| Crystal | Space group | System | Functional | Remark | Result |
|---|---|---|---|---|---|
| Ru substituting for Si at the (011) twin boundary in MnP-type NiSi | - | one solute atom per 0.66 nm² | r²SCAN | not checked against measurements; may depend strongly on the coverage | Rice-Wang strengthening energy per solute atom (positive = strengthening, negative = embrittling), solute in its most stable site on either fracture surface -0.37 eV; Δ(2γ_int), solute at its most stable site on either fracture surface -0.09 J/m2; surface binding energy of the solute with respect to a substitutional site in bulk NiSi, most stable site on either fracture surface, negative for binding -0.57 eV |
| theta-alumina | - | Si at the Al position next to Hf at the Al position, charge +1, spin 1/2, on the Al site with 4 O at a mean 1.77 Å and the Al site with 6 O at a mean 1.93 Å, about Cs symmetry, nucleus: Al with 6 O at 1.84 to 2.01 Å, 4.38 Å from the atom with the most spin | DD-PBE0 on HSE06 geometries | this charge is never the stable one | atomic spin population (Voronoi partitioning) 0.007 electrons |
| 4H-SiC | P63mc | Ga on Si's site next to interstitial C, 4H polytype, charge 0, spin 1/2, on the quasi-cubic site of Si, about Cs symmetry | r2SCAN on HSE06 geometries | - | summed spin population Σρ(C) 0.77 electrons; summed spin population Σρ(Ga) 0.00 electrons; summed spin population Σρ(Si) 0.23 electrons |
| amorphous In2O3 | - | O atom (bonded to 4 In at 2.16 to 2.38 Å), defect-free, quenched sample 6 | r²SCAN | such values missed their lab check; a learned potential made the glass | oxygen-17 quadrupolar coupling C_Q 2.80 MHz; EFG asymmetry parameter η 0.23 |
| elementary step MoO2F2* → MoO2F* + F* on Al-covered Mo(110) with 14.3 preadsorbed Al atoms per nm² | - | cell cross-section 1.12 nm^2 | rev-vdW-DF2 | - | molybdenum-fluorine distance in the activated complex (bond being broken) 2.39 angstrom; magnitude of the imaginary frequency at the transition state in the rigid-slab approximation 92 cm⁻¹; net Bader charge on the adsorbate in the activated complex -3.77 e; E_ZPE(TS) − E_ZPE(IS) -0.01 eV |
| OH-terminated α-cristobalite SiO2(101) with 4.9 single Si-OH groups per nm² | - | band of the O-H stretch of weakly hydrogen-bonded OH bonded to Si (the lower in wavenumber of 2 such; one mode per cell) at the reacting site before the step Al-O-H* + HfCl4 → Al-O-HfCl3* + HCl (earlier: AlMe3 monomer binds at O-H and loses Me as CH4, then H2O replaces the grafted group's Me with OH, releasing CH4 (twice)), supercell cross-section 1.6 nm² | r2SCAN+rVV10 | such values missed their lab check in r2SCAN+rVV10; rough for a hydrogen-bonded group | fundamental frequency in the Morse oscillator model 3509 cm⁻¹ |
| amorphous In-Ga oxide (In:Ga = 1:5) | - | O atom (bonded to 3 Ga; 3.70 Å from the defect) at interstitial H (charge +1; as a hydroxyl; nearest metals Ga at 2.3 Å, Ga at 2.5 Å, Ga at 2.6 Å, Ga at 3.0 Å and Ga at 3.2 Å) | HSE06 on r2SCAN geometries | such values missed their lab check; a learned potential made the glass | oxygen-17 quadrupolar coupling C_Q 5.91 MHz |
| 2H-stacked WS2 (P63/mmc) in which manganese substitutes for 4.17% of the tungsten atoms (impurity density 7.7×10²⁰ cm⁻³) | - | bulk van der Waals crystal, ordered neutral dopants, lattice fixed at undoped-host r2SCAN+rVV10 values, mm2 (C2v) site, without spin-orbit coupling | r2SCAN on r2SCAN+rVV10 geometries | not checked against measurements; another form is close in energy, and other methods may prefer it; the valence band edge is ill-defined | calculated mean position of the lowest impurity band in the majority spin channel within the gap above E_VBM 0.12 eV; calculated bottom of the lowest majority-spin dopant-induced band in the gap, with respect to the VBM 0.06 eV; calculated top of the lowest majority-spin impurity band in the gap above the valence band edge 0.16 eV; occupation of the lowest in-gap majority-spin impurity band 100 %; Mn weight of the lowest majority-spin impurity band in the band gap 17 %; share of the lowest majority-spin impurity band in the gap residing on Mn's neighboring atoms 14 % |
| zircon-type hafnium silicate | - | Pb at the Hf position | DD-RSH-CAM | a charge may not be stable | zero-phonon transition energy for hole capture by the q = -1 defect 4.70 eV; E_rel (h⁺ capture at q = -1) 1.21 eV; average vibrational quantum for hole capture by a center of charge -1 81 meV; lower limit of the Huang-Rhys parameter for hole capture at q = -1 15.0; classical barrier ΔEb for non-radiative hole capture in the -1 charge state 2.52 eV; emission peak energy for radiative hole capture in charge state -1 3.49 eV |
| TiSi | Pnma | Ar migration by the interstitial mechanism | PBEsol on rescaled r2SCAN geometries | not checked against measurements; the small cell strains the interstitial, raising its energy; the small cell strains the saddle, raising its energy; the barrier for three-dimensional diffusion is at rougher settings; one hop wasn't confirmed by a DFT saddle, so a barrier may be higher | migration energy for three-dimensional diffusion excluding zero-point energy 2.05 eV; 3D diffusion barrier with r2SCAN zero-point correction 2.03 eV |
| one adsorbed manganese atom at a step with a triangular microfacet (B type) on the (0001) surface of magnesium | - | - | r2SCAN+rVV10 | this method missed its lab check on barriers | Ea for hopping on the upper terrace 0.019 eV; ledge diffusion barrier, hopping at the foot of the step 0.171 eV; activation energy for hopping down over the step edge, starting at the upper edge 0.257 eV; Ehrlich–Schwoebel barrier for hopping (step-descent saddle energy minus terrace saddle energy) 0.238 eV; interlayer diffusion barrier by the exchange (push-out) mechanism, from the upper step edge 0.014 eV; Schwoebel barrier for exchange at the step edge (descent saddle less terrace saddle) -0.006 eV |
| Zr monomer on Pd(111) | - | - | transition-state theory on PBEsol | the same calculation in r2SCAN+rVV10 missed its lab check on barriers | adatom hop rate per path along the easy diffusion direction at 25 °C 1.3e+10 s⁻¹; adatom hop rate per path along the easy diffusion direction at 100 °C 3.8e+10 s⁻¹; adatom hop rate per path along the easy diffusion direction at 250 °C 1.3e+11 s⁻¹ |